Calculated properties

Crystal, Case, Method, Remark, Apparent reaction barrier measured from the isolated neutral site and gaseous HF [eV]
normal Al-O bond in the near-interface region of Al2O3 on Ge(001), "0.9 Å into the amorphous Al2O3 from interface 1, the upper (001) face of Ge against Al2O3, total charge 0, reaction: Al-O + HF → Al-F + H-O", HISS, one path at one site in one model; a route with other bond changes is lower; not checked against measurements, 0.76